{"compound": "beta-W-type Nb3In", "system": "lithium atom occupying an indium lattice site, sublattice concentration 1/8", "method": "PET-OMat-S (machine-learned potential)", "ΔE_sub [eV]": 1.4}
{"compound": "Sr2Zn4AlSn3", "space_group": "P-4m2", "system": "Na substituting for Sr, 1 in 8", "method": "r2SCAN", "ΔE_sub [eV]": 1.6}
{"compound": "In2GaAlN4", "space_group": "P-42m", "system": "lead atom occupying a gallium lattice site, sublattice concentration 1/4", "method": "PBEsol", "ΔE_sub [eV]": 3.1}
{"compound": "BaSrPtGe", "space_group": "R3m", "system": "aluminum atom occupying a germanium lattice site, sublattice concentration 1/7", "method": "PBEsol+SOC", "ΔE_sub [eV]": 0.4}
{"compound": "In7As2Sb5", "space_group": "C2/m", "system": "germanium atom occupying an arsenic lattice site, sublattice concentration 1/6", "method": "r2SCAN", "remark": "doubtful", "ΔE_sub [eV]": 0.9}
{"compound": "Ti2ZnN", "space_group": "P63/mmc", "system": "bismuth atom occupying a zinc lattice site, sublattice concentration 1/8", "method": "PET-MAD-S 1.6 (machine-learned potential)", "ΔE_sub [eV]": 0.0}
{"compound": "KTe3O6F", "space_group": "R-3", "system": "Sr substituting for K, 1 in 4", "method": "PET-OMat-S+D3(BJ) (machine-learned potential)", "ΔE_sub [eV]": -2.2}
{"compound": "Ru2Al3", "space_group": "I4/mmm", "system": "platinum atom occupying a ruthenium lattice site, sublattice concentration 1/10", "method": "vdW-DF3-opt1", "remark": "doubtful: it includes the strain energy of another functional's geometry", "ΔE_sub [eV]": -0.8}
{"compound": "CsK2Br3", "space_group": "P-3m1", "system": "sulfur atom occupying a bromine lattice site (next to 6 K), sublattice concentration 1/12", "method": "PBEsol", "ΔE_sub [eV]": 3.2}
{"compound": "BaPdTe", "space_group": "P63/mmc", "system": "yttrium atom occupying a barium lattice site, sublattice concentration 1/8", "method": "vdW-DF2", "remark": "doubtful: it includes the strain energy of another functional's geometry", "ΔE_sub [eV]": 2.1}
{"compound": "CaNiCN", "space_group": "P4/nmm", "system": "oxygen atom occupying a nitrogen lattice site, sublattice concentration 1/8", "method": "PBEsol", "ΔE_sub [eV]": -2.0}
{"compound": "ScPt6In", "space_group": "P4/mmm", "system": "cadmium atom occupying an indium lattice site, sublattice concentration 1/4", "method": "MACE-MPA-0 (machine-learned potential)", "ΔE_sub [eV]": 0.7}
{"compound": "HfRh4Zn2Al", "space_group": "P4/mmm", "system": "germanium atom occupying an aluminum lattice site, sublattice concentration 1/4", "method": "r2SCAN+D3(BJ)", "ΔE_sub [eV]": 0.8}
{"compound": "IrB", "space_group": "Cmcm", "system": "Co substituting for Ir, 1 in 16", "method": "PET-OMat-S (machine-learned potential)", "ΔE_sub [eV]": 0.6}
{"compound": "SrLaGa2", "space_group": "P-1", "system": "indium atom occupying a gallium lattice site (8-fold site), sublattice concentration 1/16", "method": "HSE06", "ΔE_sub [eV]": 0.1}
{"compound": "MgAgCuIn", "space_group": "F-43m", "system": "gallium atom occupying an indium lattice site, sublattice concentration 1/8", "method": "PBEsol", "remark": "doubtful", "ΔE_sub [eV]": -0.1}
{"compound": "Mg6RhAg", "space_group": "C2/m", "system": "In substituting for Mg (13-fold site), 1 in 24", "method": "HSE06", "ΔE_sub [eV]": -0.2}
{"compound": "CoNb3S6", "space_group": "P6322", "system": "tin atom occupying a niobium lattice site (site 1 of 2), sublattice concentration 1/12", "method": "PBEsol", "ΔE_sub [eV]": 4.9}
{"compound": "SrPdP", "space_group": "I41md", "system": "boron atom occupying a phosphorus lattice site, sublattice concentration 1/10", "method": "HSE06", "ΔE_sub [eV]": 2.6}
{"compound": "MoAl", "space_group": "Fd-3m", "system": "Ge substituting for Al, 1 in 16", "method": "r2SCAN+SOC", "ΔE_sub [eV]": 1.2}
{"compound": "Co2AlSi2", "space_group": "P-3m1", "system": "germanium atom occupying a silicon lattice site, sublattice concentration 1/18", "method": "HSE06", "ΔE_sub [eV]": 0.7}
{"compound": "WAl12", "space_group": "Im-3", "system": "mercury atom occupying an aluminum lattice site, sublattice concentration 1/24", "method": "HSE06", "ΔE_sub [eV]": 0.8}
{"compound": "SnTe2 (tin ditelluride)", "space_group": "Pa-3", "system": "iodine atom occupying a tellurium lattice site, sublattice concentration 1/16", "method": "optPBE-vdW", "remark": "doubtful: it includes the strain energy of another functional's geometry", "ΔE_sub [eV]": -0.7}
{"compound": "Ba2Zn4Ga3Ge", "space_group": "C222", "system": "mercury atom occupying a gallium lattice site (5-fold site), sublattice concentration 1/9", "method": "PBEsol", "remark": "doubtful", "ΔE_sub [eV]": 0.0}
{"compound": "Ag7In", "space_group": "Fm-3m", "system": "aluminum atom occupying an indium lattice site, sublattice concentration 1/4", "method": "BEEF-vdW", "remark": "doubtful: it includes the strain energy of another functional's geometry", "ΔE_sub [eV]": 0.0}
{"compound": "TiRuIrSn", "space_group": "I-4m2", "system": "aluminum atom occupying a tin lattice site, sublattice concentration 1/8", "method": "HSE06", "ΔE_sub [eV]": -1.5}
{"compound": "Co3Se4O10Cl2", "space_group": "C2/m", "system": "gallium atom occupying a cobalt lattice site (site 1 of 2), sublattice concentration 1/6", "method": "r2SCAN+rVV10", "remark": "doubtful: it includes the strain energy of another functional's geometry", "ΔE_sub [eV]": -0.4}
{"compound": "L12 VRh3", "system": "hafnium atom occupying a vanadium lattice site, sublattice concentration 1/8", "method": "SevenNet-l3i5 (machine-learned potential)", "ΔE_sub [eV]": -1.6}
{"compound": "V3GaC", "space_group": "Cmcm", "system": "B substituting for C, 1 in 6", "method": "PET-OMAD-S (machine-learned potential)", "ΔE_sub [eV]": 0.9}
{"compound": "Ti4NbAl11", "space_group": "P4mm", "system": "tantalum atom occupying a niobium lattice site, sublattice concentration 1/4", "method": "PBEsol", "ΔE_sub [eV]": 0.2}
{"compound": "Sn3Ge4SeTe6", "space_group": "R3m", "system": "arsenic atom occupying a selenium lattice site, sublattice concentration 1/4", "method": "MACE-MPA-0 (machine-learned potential)", "ΔE_sub [eV]": 0.9}
{"compound": "Y5AgZn2", "space_group": "Fmmm", "system": "lutetium atom occupying an yttrium lattice site (15-fold site), sublattice concentration 1/20", "method": "r2SCAN+SOC", "remark": "doubtful: it includes the strain energy of another functional's geometry", "ΔE_sub [eV]": 0.1}